Formula & Symmetry & Theory & Result & experiment \\
\hline
orthorhombic SO$_{2}$ (sulphur dioxide) & Ama2, #40 & WC & calculated smallest valence-to-conduction band gap at the same k-point 4.662 eV & - \\
18R-zinc sulphide & - & r2SCAN & frequency of the lowest Γ-point optical mode (negative values denote imaginary frequencies) 43.27 cm^-1; average ε$_{∞}$ 5.415; direction-averaged n(0) 2.327; extraordinary minus ordinary refractive index 0.008 & ZnS (cubic, F-43m): refractive index 2.4 (at 632 nm, 298 K); ZnS (wurtzite, P63mc): size of the birefringence 0.02; ZnS (zincblende, F-43m): electronic permittivity 5.07 \\